DFT results

| formula | symmetry | functional | remark | enthalpy of formation [eV/atom] |
|---|---|---|---|---|
| PdAu4SnAs2 | Immm | rev-vdW-DF2 | doubtful: it includes the strain energy of another functional's geometry | 0.1 |